DFT results

## AgGaSr (Imm2, orthorhombic)
PBEsol results
softest optical mode frequency at q = 0 (negative if unstable): 79.68 1/cm
electron-phonon interaction constant lambda: 0.329
300 K electron mean free path: 7.337 nm

## Ag<sub>2</sub>GeS<sub>2</sub>Te (Cmc2<sub>1</sub>, orthorhombic), under +1.5% shear between [010] and [001]
PET-MAD-S 1.6 (machine-learned potential) results
softest optical mode frequency at q = 0 (negative if unstable): 22.24 1/cm

## HgMg<sub>3</sub>Te<sub>4</sub> (Amm2, orthorhombic), +1% [001] uniaxial strain
PBEsol results
softest optical mode frequency at q = 0 (negative if unstable): 23.10 1/cm

## Co<sub>2</sub>NiSn<sub>2</sub> (P-6m2, hexagonal)
PBEsol results
remark: not the ground state
softest optical mode frequency at q = 0 (negative if unstable): 76.51 1/cm

## Hg<sub>2</sub>MgS<sub>5</sub>Zn<sub>2</sub> (Imm2, orthorhombic)
HSE06 results
softest optical mode frequency at q = 0 (negative if unstable): 23.30 1/cm

## Cu<sub>4</sub>Ru (I4/mmm, tetragonal)
PBEsol results
softest optical mode frequency at q = 0 (negative if unstable): 100.6 1/cm
300 K lattice-scattering resistivity in the basal plane: 9.318 μΩ·cm
e-ph resistivity at 300 K (I ∥ c): 23.82 μΩ·cm
electron-phonon interaction constant lambda: 0.611
300 K electron mean free path: 9.033 nm

## N<sub>3</sub>TaV<sub>2</sub> (P4/mmm, tetragonal)
r2SCAN results
softest optical mode frequency at q = 0 (negative if unstable): -147.6 1/cm

## HfN<sub>2</sub>STi (I4mm, tetragonal), (001) in-plane biaxial strain of -1%
LDA results
softest optical mode frequency at q = 0 (negative if unstable): 54.17 1/cm

## Cd2Si2BiAs3 (C2)
r2SCAN results
softest optical mode frequency at q = 0 (negative if unstable): 39.03 1/cm

## L12 Pd<sub>3</sub>Ti, (001) in-plane biaxial strain of -2%
WC results
softest optical mode frequency at q = 0 (negative if unstable): 138.6 1/cm

## Ba2MnO3 (Immm)
PET-OMat-S (machine-learned potential) results
softest optical mode frequency at q = 0 (negative if unstable): 90.11 1/cm

## CuInNi<sub>2</sub> (P4/mmm, tetragonal)
HSE12s results
softest optical mode frequency at q = 0 (negative if unstable): 117.2 1/cm